Formula, Space group, Theory, Result, measured
triclinic MnF3 (manganese(III) fluoride), P-1, HSE06, magnitude of the largest Mn magnetic moment within atomic spheres 3.31 μB, "MnF3 (monoclinic, C2/c): ordered moment 4 μB (for Mn, 4.2 K)"
Zn2(O2)(SeO4)2, P21/c, HSE06, magnitude of the largest O magnetic moment within atomic spheres 0.56 μB, -
monoclinic Ba5Cr3O13, P2_1, HSE06, magnitude of the largest Cr magnetic moment within atomic spheres 0.77 μB, -
CoTc2O8, P-3m1, HSE06, magnitude of the largest Co magnetic moment within atomic spheres 2.62 μB, -
orthorhombic CaMn2O2(PO4)2, Fddd, HSE06, magnitude of the largest Mn magnetic moment within atomic spheres 2.33 μB, -
RaLa3Ni2O8, Amm2, HSE06, magnitude of the largest Ni magnetic moment within atomic spheres 1.59 μB, -
tetragonal SnRuSbO6, P4_2nm, HSE06, magnitude of the largest Ru magnetic moment within atomic spheres 0.66 μB, -
MnGa2Br8, C2/m, HSE06, magnitude of the largest Mn magnetic moment within atomic spheres 4.56 μB, -